First-principles data

PBEsol run on Fe [Im-3m], cleavage through a sheet of Sn on Fe sites in the (100) plane, 3.22 Sn per nm² or 1 per 4 primitive cells of the plane, neutral cell, cut between atomic planes 1.39 Å apart finished: traction at a rigid opening displacement of 2.2 Å = 8.04 GPa
r2SCAN + T-matrix run on bixbyite indium oxide [Ia-3], Si at an interstitial site (Si_i), charge state +4 (remark: not checked against measurements; the defect's scattering is probably a little low; a charged defect's resonance can depend on the cell's size) finished: lowest resonance frequency in phonon scattering from the phase shifts, including broad resonances = 2.1 THz
r2SCAN run on amorphous 2:1:1 indium-gallium-zinc oxide, In atom (bonded to 6 O; 3.47 Å from the defect) at an O vacancy holding two H (charge 0; as two H on metals; the missing O was bonded to 1 In, 2 Ga and 1 Zn; nearest metals Ga at 1.7 Å, Zn at 1.8 Å, In at 2.2 Å, Ga at 3.1 Å and In at 3.7 Å) (remark: not checked against measurements; a learned potential made the glass; with the core hole its sign may differ) finished: In 1s binding energy shift in the initial-state approximation, relative to the In mean in the pristine film = -0.24 eV, initial-state ΔBE(In 1s) vs. the same atom without the defect = -0.41 eV
RPBE//rev-vdW-DF2 run on reaction Ru(hfac)2(CO)2* → Ru(hfac)2(CO)* + CO* on Ru(0001) precovered with 3.8 NH per nm², 1.59 nm² cell, hfac: hexafluoroacetylacetonate (remark: the reactant is unbound in this method, so this means little) finished: barrier height from the adsorbed reactant to the transition state = 0.03 eV